Relaxed structures from a DFT study of the reaction Ir(MeCp)(cod)* → Ir(cyclo[C(CH2)CHCHCHCH])(cod)* + H* on Ir(111) precovered with 5.6 NH per nm²

They can include metastable forms and reference structures, such as a clean host or a free molecule. Learned potentials proposed many of the starting structures, and made any amorphous part.

A slab (H9Ir150N9), relaxed in rev-vdW-DF2 with the first 100 atoms held:
168
Lattice="13.643 0 0 -6.8215 11.8152 0 0 0 32.5" pbc="T T F"
Ir 1.364 0.788 6
Ir 4.093 0.788 6
Ir 6.821 0.788 6
Ir 9.55 0.788 6
Ir 12.279 0.788 6
Ir 0 3.151 6
Ir 2.729 3.151 6
Ir 5.457 3.151 6
Ir 8.186 3.151 6
Ir 10.914 3.151 6
Ir -1.364 5.514 6
Ir 1.364 5.514 6
Ir 4.093 5.514 6
Ir 6.822 5.514 6
Ir 9.55 5.514 6
Ir -2.729 7.877 6
Ir 0 7.877 6
Ir 2.729 7.877 6
Ir 5.457 7.877 6
Ir 8.186 7.877 6
Ir -4.093 10.24 6
Ir -1.364 10.24 6
Ir 1.364 10.24 6
Ir 4.093 10.24 6
Ir 6.822 10.24 6
Ir 0 0 8.228
Ir 2.729 0 8.228
Ir 5.457 0 8.228
Ir 8.186 0 8.228
Ir 10.914 0 8.228
Ir -1.364 2.363 8.228
Ir 1.364 2.363 8.228
Ir 4.093 2.363 8.228
Ir 6.822 2.363 8.228
Ir 9.55 2.363 8.228
Ir -2.729 4.726 8.228
Ir 0 4.726 8.228
Ir 2.729 4.726 8.228
Ir 5.457 4.726 8.228
Ir 8.186 4.726 8.228
Ir -4.093 7.089 8.228
Ir -1.364 7.089 8.228
Ir 1.364 7.089 8.228
Ir 4.093 7.089 8.228
Ir 6.821 7.089 8.228
Ir -5.457 9.452 8.228
Ir -2.729 9.452 8.228
Ir 0 9.452 8.228
Ir 2.729 9.452 8.228
Ir 5.457 9.452 8.228
Ir 0 1.575 10.456
Ir 2.729 1.575 10.456
Ir 5.457 1.575 10.456
Ir 8.186 1.575 10.456
Ir 10.914 1.575 10.456
Ir -1.364 3.938 10.456
Ir 1.364 3.938 10.456
Ir 4.093 3.938 10.456
Ir 6.822 3.938 10.456
Ir 9.55 3.938 10.456
Ir -2.729 6.301 10.456
Ir 0 6.301 10.456
Ir 2.729 6.301 10.456
Ir 5.457 6.301 10.456
Ir 8.186 6.301 10.456
Ir -4.093 8.665 10.456
Ir -1.364 8.665 10.456
Ir 1.364 8.665 10.456
Ir 4.093 8.665 10.456
Ir 6.821 8.665 10.456
Ir -5.457 11.027 10.456
Ir -2.729 11.027 10.456
Ir 0 11.027 10.456
Ir 2.729 11.027 10.456
Ir 5.457 11.027 10.456
Ir 1.364 0.788 12.684
Ir 4.093 0.788 12.684
Ir 6.821 0.788 12.684
Ir 9.55 0.788 12.684
Ir 12.279 0.788 12.684
Ir 0 3.151 12.684
Ir 2.729 3.151 12.684
Ir 5.457 3.151 12.684
Ir 8.186 3.151 12.684
Ir 10.914 3.151 12.684
Ir -1.364 5.514 12.684
Ir 1.364 5.514 12.684
Ir 4.093 5.514 12.684
Ir 6.822 5.514 12.684
Ir 9.55 5.514 12.684
Ir -2.729 7.877 12.684
Ir 0 7.877 12.684
Ir 2.729 7.877 12.684
Ir 5.457 7.877 12.684
Ir 8.186 7.877 12.684
Ir -4.093 10.24 12.684
Ir -1.364 10.24 12.684
Ir 1.364 10.24 12.684
Ir 4.093 10.24 12.684
Ir 6.822 10.24 12.684
Ir -0.002 0.011 14.899
Ir 5.457 0.003 14.892
Ir 8.184 0.001 14.884
Ir 10.915 0.008 14.926
Ir 1.358 2.369 14.888
Ir 4.091 2.375 14.899
Ir 6.83 2.369 14.901
Ir 9.546 2.367 14.883
Ir 12.266 2.357 14.911
Ir -2.715 4.731 14.921
Ir -0.01 4.731 14.922
Ir 2.727 4.735 14.924
Ir 5.457 4.723 14.884
Ir 8.19 4.721 14.904
Ir -1.364 7.082 14.885
Ir 1.37 7.08 14.911
Ir 4.103 7.089 14.901
Ir 6.813 7.09 14.914
Ir 9.542 7.08 14.902
Ir -2.72 9.446 14.902
Ir 0.003 9.439 14.928
Ir 8.184 9.449 14.902
Ir 2.724 9.453 14.921
Ir 5.451 9.453 14.907
Ir -4.103 11.811 14.893
Ir 2.778 1.55 17.068
Ir 5.464 1.613 17.067
Ir 1.361 3.94 17.11
Ir 4.061 3.869 17.139
Ir 9.561 3.963 17.115
Ir -2.77 6.313 17.142
Ir 8.173 6.308 17.1
Ir -4.101 8.681 17.113
Ir 4.107 8.696 17.118
Ir 6.829 8.683 17.137
Ir 2.723 11.047 17.108
Ir 5.481 11.039 17.133
Ir -2.742 11.078 17.067
Ir -0.053 11.054 17.079
Ir 0.026 1.574 17.158
Ir 8.102 1.576 17.181
Ir 6.875 3.872 17.169
Ir 0.009 6.292 17.159
Ir 2.711 6.268 17.243
Ir -5.42 11.07 17.151
Ir 10.937 1.525 17.293
Ir -1.353 4.03 17.274
Ir 5.505 6.341 17.283
Ir -1.398 8.745 17.272
Ir 1.355 8.772 17.253
N 9.437 0.738 18.432
N 0.079 3.136 18.428
N 10.86 3.205 18.436
N 4.096 5.407 18.424
N 6.93 5.452 18.43
N -2.83 7.875 18.431
N -0.009 7.855 18.421
N 2.784 7.947 18.417
N 6.849 10.265 18.41
H 4.093 5.389 19.449
H 0.002 7.864 19.446
H 2.809 7.951 19.442
H 6.852 10.262 19.433
H 9.428 0.692 19.455
H 0.105 3.129 19.452
H 10.826 3.227 19.46
H 6.96 5.467 19.453
H -2.855 7.888 19.455
